Simulation summary

- slab model of the antipolar orthorhombic Pbca ZrO2 (001) surface (free-standing, 5 cation layers), indexed on a 10.1 × 5.3 × 5.1 Å cell, bare: r2SCAN+rVV10 (remark: not checked against measurements) surface excess stress parallel to the cell edge of length 5.26 Å (positive values indicate tension) 0.82 N/m, tension-positive surface stress at right angles to the cell's 5.26 Å side 1.07 N/m, magnitude of the shear component of the surface stress along the 5.26 Å axis 0.00 N/m